rev-vdW-DF2 gives a 5-layer-thick WS2 nanosheet stacked as AbA BcB CaC AbA BcB (site letters run upward through the stack, cations lowercase and anions uppercase) (remark: not checked against measurements) a lattice constant a (taken from the isolated layer and kept fixed) of 3.170 Å, an E_b per interface of 22.55 meV Å⁻², an electrostatic potential of the top vacuum region relative to the bottom one of -244.4 mV and an out-of-plane 2D polarisation (positive upwards) of -2.164 pC/m.
rev-vdW-DF2 gives 5L WSe2 (AbA BcB AbA CaC AbA) (site letters run upward through the stack, cations lowercase and anions uppercase) (remark: not checked against measurements) a lattice constant a (taken from the isolated layer and kept fixed) of 3.299 Å, an E_b per interface of 22.47 meV Å⁻², an electrostatic potential of the top vacuum region relative to the bottom one of 0.1 mV and an out-of-plane 2D polarisation (positive upwards) of 0.001 pC/m.
r2SCAN+rVV10 gives a 5-layer stack of BN in Ab Ca Ac Ca Ac stacking (site letters run upward through the stack, cations lowercase and anions uppercase) a lattice constant a (taken from the isolated layer and kept fixed) of 2.498 Å.
rev-vdW-DF2 predicts that a 4-layer stack of MoS2 in AbA BcB CbC AcA stacking (sites lettered from the bottom, anions in capitals) (remark: not checked against measurements) has a lattice constant a (taken from the isolated layer and kept fixed) of 3.163 Å, an E_b per interface of 22.70 meV Å⁻², an electrostatic potential of the top vacuum region relative to the bottom one of 0.0 mV and an out-of-plane 2D polarisation (positive upwards) of 0.000 pC/m.
r2SCAN+rVV10 gives a stack of α-In2Se3 (fourfold side down), α-In2Se3 (fourfold side up) and α-In2Se3 (fourfold side down) (bottom to top) in AbBcA BaCcB CaAbC stacking (sites lettered from the bottom, anions in capitals) (remark: not checked against measurements) a lattice constant a (taken from the isolated layer and kept fixed) of 4.028 Å, a magnitude of the electrostatic potential step across a lone α-In2Se3 layer on this lattice of 1.364 V, an E_b per interface of 15.64 meV Å⁻², an electrostatic potential of the top vacuum region relative to the bottom one of -1345.7 mV and an out-of-plane 2D polarisation (positive upwards) of -11.915 pC/m.
optB86b-vdW predicts that a parallel bilayer of MoSe2 sliding from AbA BcB to AbA CaC stacking (under a vertical pressure of 0.5 GPa, sites lettered from the bottom, anions in capitals) (remark: not checked against measurements) has a lattice constant a (taken from the isolated layer and kept fixed) of 3.291 Å, a change in the potential step ΔV = V(vacuum above) − V(vacuum below) of 119.1 mV, an out-of-plane 2D switchable polarisation (magnitude of ΔP_z/2) of 0.527 pC/m, a C11 component of the monolayer's 2D stiffness tensor of 116.4 N/m and a C12 component of the monolayer's 2D stiffness tensor of 25.3 N/m.
DFT (LDA) predicts that a 7-layer stack of H-MoTe2 in AbA BcB CaC AbA BcB CaC AbA stacking (sites lettered from the bottom, anions in capitals) (remark: not checked against measurements) has a lattice constant a (taken from the isolated layer and kept fixed) of 3.465 Å, an electrostatic potential of the top vacuum region relative to the bottom one of -418.0 mV and an out-of-plane 2D polarisation (positive upwards) of -3.701 pC/m.